Calculated properties

gaseous GaFCl2; r2SCAN+rVV10; dimer formation energy from two monomers per dimer, negative if bound -1.77 eV
gaseous Al(OCH3)3; HSE06-D3(BJ)//r2SCAN+rVV10 (remark: only r2SCAN+rVV10 has a lab check's verdict); dimer formation energy from two monomers per dimer, negative if bound -2.78 eV